DFT results

- orthorhombic ZnCo2 in Cmcm: DFT-r2SCAN net moment 0.0 μB per atom